{"compound": "CsUO3Br", "space_group": "P21/m", "method": "DFT-PBEsol", "mean electronic relative permittivity": 3.858, "long-wavelength refractive index (mean over directions)": 1.964}
{"compound": "CsKO8Br2", "space_group": "R-3m", "method": "DFT-PBEsol", "mean electronic relative permittivity": 2.479, "long-wavelength refractive index (mean over directions)": 1.574, "birefringence (extraordinary less ordinary index)": -0.009}